formula  space group  system  theory  remark  result
Sc6NiTe2  P-62m  -2.4% uniaxial deformation along [11-20]  revPBE  -  density of states within about 0.2 eV of the Fermi level 1.149 states/eV per atom
ZrTiS4  P-3m1  +2.4% biaxial strain in the (0001) plane  MACE-MPA-0+D3(BJ) (machine-learned potential)  without LO-TO splitting  highest zone-center phonon frequency 327 cm-1
NbMoCN  P3m1  62% unlike-species pairs, P3m1 ordering  SevenNet-l3i5 (machine-learned potential)  -  volume 10.8 Å³/atom
NaPt2S3  R-3m  -  DFT (PBEsol)  doubtful  mean electronic relative permittivity 9.789; long-wavelength refractive index (mean over directions) 3.129
MoPt2Si3  Pmc21  -2.25% uniaxial deformation along [001]  PET-OMat-S (machine-learned potential)  -  energy relative to the unstrained cell 5.564 meV/atom; uniaxial stress, positive in tension -5.483 GPa
Ca2InPO2  I4/mmm  -  DFT (PBEsol)  -  formation energy -1.76 eV/atom
Ga2AlP3  Cmc21  -  DFT (PBEsol)  -  volume 20.2 Å³/atom
Pr5Cr2Sb  I4/mcm  -  DFT (PBE)  -  volume 29.2 Å³/atom
SrSnHf2O6  P4/mmm  at 6 GPa  DFT (PBE)  -  volume 13.7 Å³/atom
VSeTe  -  sheet, with the lattice vectors of MoSeTe  DFT (PBE)  -  ionization energy 5.14 eV
Ga3AlP4  P3m1  -  DFT (LDA)  -  mean electron effective mass 0.29 m_e
ZrHf3Si4  Pmm2  -  DFT (PBE)  -  density of states within about 0.2 eV of the Fermi level 0.418 states/eV per atom
Bi2Sb2STe5  -  sheet  HSE06@PBE  doubtful  ionization energy 5.63 eV
Fe4Co5Pd  Cmmm  -  DFT (PBEsol)  -  density 9.047 g/cm³; mean distance to the nearest neighbour 2.409 Å; lattice constant a 2.823 Å; lattice constant b 4.068 Å; lattice constant c 19.96 Å; mean distance from the Pd site to its 14 nearest neighbours 2.701 Å
Sn3Ge8Si3  Cm  +0.75% uniaxial deformation along [001]  SevenNet-0 (machine-learned potential)  -  volume 25.3 Å³/atom
Ge4Si  Imma  biaxially strained by -1% in the (010) plane  DFT (PBEsol)  -  volume 21.8 Å³/atom